{"formula": "Bi2Cu3O8", "sg": "P21/c", "case": "(010) surface, ending in Cu2O4 over Bi", "xc": "r²SCAN", "E_vac − EF [eV]": 6.95}
{"formula": "GdIn2Ni", "sg": "Cmcm, no. 63", "case": "(010) slab, top layer Gd, then 2 In", "xc": "r²SCAN", "E_vac − EF [eV]": 3.12}
{"formula": "BaGe2LaZn2", "sg": "P-3m1, no. 164", "case": "(0001) slab, top layer a half-occupied layer of Ba, then ZnGe", "xc": "r²SCAN", "E_vac − EF [eV]": 2.03}
{"formula": "Ti5S8", "sg": "C2/m", "case": "(001) surface, ending in 2 S over 3 Ti", "xc": "r²SCAN", "E_vac − EF [eV]": 4.69}
{"formula": "Ni12P5", "sg": "I4/m", "case": "(110) surface, ending in Ni over P", "xc": "r²SCAN", "E_vac − EF [eV]": 4.75}
{"formula": "Ir3LaSi7", "sg": "R-3c, no. 167", "case": "(0001) slab, top layer a half-occupied layer of La, then 3 Si", "xc": "r²SCAN", "E_vac − EF [eV]": 4.12}
{"formula": "Ru7Ta", "sg": "P-6m2, no. 187", "case": "(10-11) slab, top layer 2 Ru, then TaRu", "xc": "r²SCAN", "E_vac − EF [eV]": 4.46}
{"formula": "CaCu3Co4O12", "sg": "Im-3", "case": "(100) surface, ending in CaCu3O4 over 2 O", "xc": "r2SCAN+U", "E_vac − EF [eV]": 4.77}
{"formula": "Al2NSc6", "sg": "Fm-3m, no. 225", "case": "(111) slab, top layer Sc3Al, then N", "xc": "r²SCAN", "E_vac − EF [eV]": 3.83}
{"formula": "AgCuGeTe4Zn", "sg": "I-4, no. 82", "case": "(110) slab, top layer Te, then ZnGe", "xc": "r2SCAN+rVV10", "E_vac − EF [eV]": 5.31}
{"formula": "B4Co4Tb", "sg": "P4_2/nmc, no. 137", "case": "(101) slab, top layer a half-occupied layer of Tb2B2, then Co, Co2B3, Co, Co, Co2B3, Co, Tb2B2 and Co", "xc": "r²SCAN", "E_vac − EF [eV]": 3.42}
{"formula": "FeHfSi2", "sg": "Immm, no. 71", "case": "(011) slab, top layer a half-occupied layer of Hf, then Si", "xc": "r²SCAN", "E_vac − EF [eV]": 4.27}